Simulation summary

compound & symmetry & theory & mean electron mass [electron masses] \\
\hline
CsRbHgGeSe4 & I222 & LDA & 0.45 \\